compound  theory  interatomic distance from tungsten to the phosphorus atom of the leaving ligand in the reactant [angstrom]  Wiberg-Mayer bond order to the leaving group (total)  k_rel (relaxed force constant) of the bond undergoing dissociation [N/m]  QTAIM charge of the leaving ligand in the reactant [e]  electronic dissociation energy to unrelaxed fragments [kJ mol⁻¹]
the gas-phase reaction W(PF3)5 → W(PF3)4 + PF3  PBE0-D3(BJ)  2.347  0.75  192  -0.12  224
gas-phase reaction WOCl4(PMe3) → WOCl4 + PMe3  PBE0-D3(BJ)  2.594  0.54  139  0.35  238
gas-phase reaction W(CO)5(PH3) → W(CO)5 + PH3  PBE0-D3(BJ)  2.474  0.51  144  0.07  188